MgZnGe2O6 (No. 15)
functional: PBE+D3(BJ)
remark: doubtful: it includes the strain energy of another functional's geometry
energy of mixing from MgGeO3 and ZnGeO3 in the C2/c structure: -5.684 meV/atom

ordered ZnS0.75Se0.25 (No. 156)
functional: HSE06@PBE
calculated band gap: 2.9 eV

In3GaTe4 (I-42m), (100) surface, 12.3 Å film
functional: LDA
ionization energy: 4.8 eV

GeC (No. 187), atomically thin sheet, 3L
functional: AM05
electron affinity: 3.4 eV

GeSi11 (No. 156), Al dopant on a Si site (site 3 of 11), 1 of 44 replaced
functional: LDA
remark: doubtful: the moment doesn't fit the electron count, so bands are partly filled on this k-mesh
net spin moment of the cell: 0.541 μB
largest spin moment on one atom: 0.068 μB

Ca2AuAgSb4 (No. 115), neutral Au vacancy, cell size N_atoms = 32
functional: PBEsol
density of states within about 0.4 eV of the Fermi level: 0.509 states/eV per atom

CoAgIr (100) (No. 44), 5.4 Å thick film
functional: PBEsol
surface energy: 2.3 J/m²

layered hexagonal AlN (P63/mmc), (10-10) surface, 14.3 Å film
functional: r²SCAN
mean distance to the nearest neighbour: 1.887 Å
distance between the film's outermost nuclei: 12.40 Å
shortest distance between two atoms: 1.856 Å